Computed values

DFT (r2SCAN) predicts that the (110) facet of MoV2Ti [Fm-3m, no. 225] (8.6 Å film) has a work function Φ of 4.55 eV.
hybrid DFT (HSE06) gives a V_{Ti}^{×} center (site 2 of 3) in Al8TaTi3 [Amm2, no. 38] (36-atom cell, from the pure elements) (remark: doubtful: it includes the strain energy of another functional's geometry) an E_form of 2.34 eV.
BEEF-vdW gives an As_{S} center in LuSBr [Pmmn, no. 59] (1 in 8) (remark: doubtful: it includes the strain energy of another functional's geometry) a substitutional energy of 3.43 eV.
r2SCAN+rVV10 predicts that Sb2AsTe2 [C2/m] (remark: doubtful: it includes the strain energy of another functional's geometry) has a heat of formation of -0.05 eV atom⁻¹.
DFT-LDA gives the (0001) surface of VAu3 [P63/mmc] (9.2 Å film) (remark: not the ground state) a magnetic moment per atom of 0.71 Bohr magnetons per atom.
DFT (r2SCAN) predicts that RhLaSi2 [Cmcm, no. 63] (remark: doubtful: it includes the strain energy of another functional's geometry) has a heat of formation of -0.99 eV atom⁻¹.
DFT (r2SCAN) predicts that ZnMg5Ba3Sb6 [P31m, no. 157] has a m_h* (harmonic average over directions) of 0.245 mₑ and a mixing energy relative to BaZn2Sb2 and BaMg2Sb2 in the P-3m1 structure of 4.899 meV per atom.
OFR2 predicts that the (0001) surface of La2Pd6P [R-3m] (22.6 Å film) (remark: doubtful: it includes the strain energy of another functional's geometry) has a surface energy of 1.06 J/m2.